Computed values

| compound | system | functional | remark | result |
|---|---|---|---|---|
| ZrCp(NMe2)3 adsorbed on Si(110), with one H on each top Si atom | molecular adsorption, coverage 0.80 nm⁻² | ωB97M-V//r2SCAN+rVV10 | not checked against measurements | adsorption energy (negative if bound) -0.73 eV |
| SiI$_{4}$ on α-quartz SiO$_{2}$(0001) with 9.7 geminal silanols per nm² | molecular adsorption, coverage 0.70 nm⁻² | r2SCAN+rVV10 | this method missed its lab check | adsorption energy (negative if bound) -0.56 eV |
| AlH(CH$_{3}$)F adsorbed on the Al-terminated Al$_{3}$Ta(110) surface | - | r2SCAN+rVV10//rev-vdW-DF2 | the same calculation in rev-vdW-DF2 missed its lab check | adsorption energy E$_{ads}$ (negative = bound) -2.32 eV; formation energy taking Al(s), CH$_{4}$(g), HF(g) and H$_{2}$(g) as the reference states -2.49 eV |
| BMe3 adsorbed on bare α-Al2O3(0001) | molecular adsorption, coverage 0.73 nm⁻² | RPBE-D3//r2SCAN+rVV10 | not checked against measurements | adsorption energy (negative if bound) -0.75 eV |
| HfCl4 adsorbed on bare monoclinic ZrO2(001) | coverage 0.93 per nm², intact | ωB97M-V//r2SCAN+rVV10 | not checked against measurements; partly dissociated, with a bond stretched by over 18%; the surface is metastable, as it has a lower form; a bond of the surface opens | adsorption energy (negative if bound) -4.61 eV |
| AlMe2Cl adsorbed on fluorinated rutile TiO2(110), with 5.2 terminal F and 5.2 bridging F per nm² | molecular adsorption, coverage 0.87 nm⁻² | r2SCAN+rVV10 | not checked against measurements; the gap nearly closes, so it's sensitive to the cell and method; depends on the slab's thickness; counts from the monomer, though the vapour can be largely dimers; the surface is metastable, as it has a lower form; at best metastable, as a reacted form is lower in r2SCAN+rVV10 | adsorption energy (negative if bound) -1.16 eV |
| Al(CH$_{3}$)F$_{2}$ adsorbed on the Rh(111) surface | - | RPBE//rev-vdW-DF2 | the same calculation in rev-vdW-DF2 missed its lab check; some starts fell apart, so it may be short-lived | adsorption energy E$_{ads}$ (negative = bound) -0.37 eV; formation energy taking Al(s), CH$_{4}$(g), HF(g) and H$_{2}$(g) as the reference states -2.25 eV |
| SiH$_{3}$F adspecies on the Si termination of tetragonal WSi$_{2}$(112) | - | r2SCAN+rVV10//rev-vdW-DF2 | the same calculation in rev-vdW-DF2 missed its lab check | adsorption energy E$_{ads}$ (negative = bound) -0.29 eV; formation energy referenced to gas-phase HF, SiH$_{4}$ and H$_{2}$ -1.45 eV |
| hexafluoroacetylacetone (enol) adsorbed on bare Si0.5Ge0.5(100), with buckled dimers (p(2×2)) | coverage 0.82 per nm², intact | RPBE-D3//r2SCAN+rVV10 | the same calculation in r2SCAN+rVV10 missed its lab check; one random arrangement of the alloy | adsorption energy (negative if bound) -1.68 eV |
| COS(ads) on bare monoclinic-phase HfO$_{2}$($\bar{1}$11) | molecular adsorption, coverage 0.76 nm⁻² | RPBE-D3//r2SCAN+rVV10 | not checked against measurements | adsorption energy (negative if bound) -0.65 eV |
| HfCp2Me2 adsorbed on bare Cu(111) | molecular adsorption, coverage 1.14 nm⁻² | rev-vdW-DF2 | the same calculation in r2SCAN+rVV10 missed its lab check | adsorption energy (negative if bound) -0.71 eV |
| HfI$_{4}$/RuAl(110), clean surface | molecular adsorption, coverage 1.00 nm⁻² | r2SCAN+rVV10 | this method missed its lab check; partly dissociated, with a bond stretched by over 18% | adsorption energy (negative if bound) -5.26 eV |
| atomic O adsorbed on bare α-MoO3(010) | coverage 0.77 per nm² | RPBE-D3//r2SCAN+rVV10 | not checked against measurements | adsorption energy (negative if bound) -1.91 eV; adsorption energy relative to ½ O$_{2}$ 0.99 eV |
| MeOH adsorbed on bare TiN(100) | coverage 0.86 per nm², intact | vdW-DF2 | the same calculation in r2SCAN+rVV10 missed its lab check; the program warned about an electronic state | adsorption energy (negative if bound) -0.69 eV |
| MoCl$_{4}$ adsorbed on the Mo(111) surface | - | optB88-vdW//rev-vdW-DF2 | the same calculation in rev-vdW-DF2 missed its lab check; some starts fell apart, so it may be short-lived | adsorption energy E$_{ads}$ (negative = bound) -5.66 eV; formation energy, ΔE$_{form}$, using solid Mo, HCl gas and H$_{2}$ gas as references -6.46 eV |
| ZrCp(NMe2)3 adsorbed on β-Si3N4(0001) with 6.0 F and 6.0 NH per nm² | molecular adsorption, coverage 0.67 nm⁻² | RPBE-D3//r2SCAN+rVV10 | not checked against measurements | adsorption energy (negative if bound) -0.65 eV |